First-principles data

At the r2SCAN level, the orthorhombic EuNiSi₂ (010) surface (space group #63) (terminated by a half-occupied layer of Eu over Ni and, on the other side, terminated by a half-occupied layer of Eu over Si) shows a mean specific surface energy of 1.58 J/m² and an azimuthally averaged mean surface stress (tensile > 0) of 1.0 N/m. According to r²SCAN+U+rVV10, Sn3VBr8 (space group R-3m) has an E_exf of 10.9 meV/Å², an exfoliation energy E_exf of 56 meV per atom, an E_exf (lower-energy stacking) of 11.5 meV/Å² and an ionisation energy I of the free-standing layer of 5.93 eV.